Calculated properties

- MgCaSrPAs [No. 36]: MACE-MPA-0 (machine-learned potential) atomic volume 25.8 A^3/atom
- ordered In0.25Ga0.5Al0.25As [No. 25], biaxial ε_∥ = +1.6%, (001) plane: r²SCANh calculated min. direct gap 1.266 eV
- GaBrI2 [No. 12], pressurized to 3 GPa: rVV10 (remark: without LO-TO splitting) maximum zone-center phonon frequency (no LO-TO splitting) 275 cm^-1
- rhodium aluminide [No. 123]: LDA mean density of states in a window of roughly ±0.4 eV centred on E_F 0.351 states/eV per atom, highest zone-center phonon frequency of the computed cell 341.4 cm^-1